ZrCoP (F-43m) by PBE → elastic tensor component C44 75.79 GPa, ν (Hill average) 0.289, longitudinal acoustic velocity (polycrystalline average) 6.525 km s⁻¹, S-wave velocity of the polycrystalline material 3.554 km s⁻¹, Debye characteristic temperature from elastic data 474.1 K
B1 TiC by WC → elastic tensor component C44 177.6 GPa, ν (Hill average) 0.211, longitudinal acoustic velocity (polycrystalline average) 10.25 km s⁻¹, S-wave velocity of the polycrystalline material 6.201 km s⁻¹, Debye characteristic temperature from elastic data 947.6 K; vs experiment: C44 175 GPa (NaCl structure), Poisson's ratio 0.19 (bulk value), longitudinal speed of sound 10.09 km/s (ceramic, 96% dense, pulse-echo ultrasonic), transverse speed of sound 6.1 km/s (ceramic, 96% dense, pulse-echo ultrasonic), Debye temperature 940 K (from elastic constants)